Simulation summary

According to r2SCAN meta-GGA, a neutral antimony self-interstitial in SnAuSb (P3m1) (27-atom cell) has an average DOS within approximately ±0.4 eV of the Fermi level of 0.441 states/eV per atom.